[DFT-r2SCAN] LaCoSb2 (space group P4/nmm), neutral La vacancy, 32-atom cell: density of states within about 0.4 eV of the Fermi energy = 0.527 states/eV per atom, spin polarization ratio near the Fermi energy = -18.25 %, largest atomic spin magnetic moment = 1.605 μ_B
[DFT-PBEsol] orthorhombic Sc2IrInO8 (space group Cmmm, no. 65), neutral iridium-on-scandium antisite defect (IrSc), cell size N_atoms = 24: density of states within about 0.4 eV of the Fermi energy = 0.490 states/eV per atom